First-principles data

r2SCAN predicts that Si→Te substitution at the TiSi(101)/Si(001) junction interface (1.69×10¹⁴/cm²) (remark: a nearly equal site gives another shift; a lone dopant may differ; an idealized interface; this method failed its lab check) has an energy of segregation to the interface from within TiSi of -1.46 eV, a partitioning energy (bulk TiSi minus bulk Si) of 0.17 eV and a change in electron barrier height upon doping of -0.04 eV.

r2SCAN gives copper interstitial at the TiSi(111)/Si(001) interface (1.12×10¹⁴/cm²) (remark: another sort of site lies lower; a nearly equal site gives another shift; an idealized interface; this method failed its lab check) an energy of segregation from the silicon interior to the interface of -1.60 eV, an energy of segregation to the interface from within TiSi of -2.10 eV, a partitioning energy (bulk TiSi minus bulk Si) of 0.49 eV and a change in electron barrier height upon doping of -0.11 eV.

HSE06 predicts that Al in place of Ge or Si at the interface of Si0.5Ge0.5 on Si(111) (1.95×10¹⁴ per cm²) (remark: the alloy is an ordered stand-in) has an energy of segregation from the silicon interior to the interface of -0.34 eV, an energy of segregation to the interface from within Si₀.₅Ge₀.₅ of 0.03 eV and a partitioning energy (bulk Si₀.₅Ge₀.₅ minus bulk Si) of -0.37 eV.

r2SCAN gives F as an interstitial at the interface of Ge on Si(111) (1.95×10¹⁴ per cm²) (remark: another sort of site lies lower) an energy of segregation from the silicon interior to the interface of 0.00 eV, an energy of segregation from the germanium interior to the interface of -0.03 eV and a partition energy ΔE_part (in Ge relative to in Si) of 0.03 eV.

HSE06 gives interfacial Se_P in TiN(001)/InP(001) (1.43×10¹⁴/cm²) (remark: the reference site may not be converged; a lone dopant may differ; an idealized interface; the same calculation in r2SCAN failed its lab check on Si and Ge) an energy of segregation to the interface from within InP of -1.37 eV.

r2SCAN predicts that P_Si substitutional defect at the C54 TiSi₂(010)/Si(001) interface (1.35×10¹⁴/cm²) (remark: a nearly equal site gives another shift; the contact is strongly strained; the reference site may not be converged; an idealized interface; this method failed its lab check) has an energy of segregation from the silicon interior to the interface of -0.94 eV, an interface segregation energy relative to bulk C54-TiSi₂ of -0.16 eV and a difference in impurity formation energy, bulk C54-TiSi₂ minus bulk Si of -0.78 eV.

HSE06 gives Ge segregated at the SiO₂/Si(110) interface on the Si site, graded interface model (1.59×10¹⁴/cm²) (remark: an idealized interface; this method failed its lab check) an energy of segregation from the silicon interior to the interface of -0.11 eV and a ΔV_dopant (electron energy, SiO₂ − Si) of -0.03 eV.

r2SCAN gives H interstitial at the Ag(110)/GaAs(110) interface (2.2×10¹⁴/cm²) (remark: another sort of site lies lower; an idealized interface; this method failed its lab check on Si and Ge) an energy of segregation to the interface from within GaAs of -1.59 eV, an energy of segregation from the silver interior to the interface of -0.50 eV, an energy to move the impurity from the GaAs interior to the silver interior of -1.09 eV and a change in electron barrier height upon doping of 0.10 eV.

HSE06 predicts that interfacial Pt_Ni in NiAl(001)/GaAs(001) (1.56×10¹⁴/cm²) (remark: an idealized interface; the same calculation in r2SCAN failed its lab check on Si and Ge) has an energy of segregation to the interface from within NiAl of -0.17 eV.

HSE06 predicts that the Si₀.₅Ge₀.₅/Si(110) heterojunction with Te on an interfacial Ge or Si site (1.19×10¹⁴/cm²) (remark: the alloy is an ordered stand-in) has an energy of segregation from the silicon interior to the interface of -0.04 eV, an energy of segregation to the interface from within Si₀.₅Ge₀.₅ of 0.01 eV and a partitioning energy (bulk Si₀.₅Ge₀.₅ minus bulk Si) of -0.05 eV.

r2SCAN gives interstitial Cl at the In₀.₂₅Ga₀.₇₅N/GaN(0001) interface (2.85×10¹⁴/cm²) an energy of segregation to the interface from within GaN of -1.20 eV, an energy of segregation to the interface from within In₀.₂₅Ga₀.₇₅N of -0.28 eV, a partition energy E_part (in In₀.₂₅Ga₀.₇₅N − in GaN) of -0.92 eV and a shift in band alignment of In₀.₂₅Ga₀.₇₅N with respect to GaN of 0.96 eV.

HSE06 predicts that Ge→Ga substitution at the Y₃Ge₅(0001)/Ge(111) junction interface (1.2×10¹⁴/cm²) (remark: the reference site may not be converged; an idealized interface; the same calculation in r2SCAN failed its lab check) has an energy of segregation from the germanium interior to the interface of -0.61 eV.